Crystal  Theory  Remark  Log10 of the rate constant in cm³ molecule⁻¹ s⁻¹ (100 °C, high-pressure limit)  Log10 of the rate constant in cm³ molecule⁻¹ s⁻¹ (200 °C, high-pressure limit)  Log10 of the rate constant in cm³ molecule⁻¹ s⁻¹ (300 °C, high-pressure limit)  Log10 of the rate constant in cm³ molecule⁻¹ s⁻¹ (400 °C, high-pressure limit)
Ta((CH₃)₃CN)(N(CH₃)₂)3 + NH₃ → Ta((CH₃)₃CNH)(N(CH₃)₂)3(NH₂) addition channel in the gas phase  transition-state theory with Eckart tunneling on PW6B95-D3(BJ)//ωB97X-D3(BJ)  not checked against measurements; may be far slower at low pressure  -21.9  -20.3  -19.1  -18.2
Zn(CH₃)₂ + Si₂H₆ → ZnH(CH₃) + CH₃SiH₂SiH₃ (gas-phase ligand exchange)  transition-state theory with Eckart tunneling on ωB97M-V//ωB97X-D3(BJ)  not checked against measurements  -34.2  -29.9  -27.1  -25.1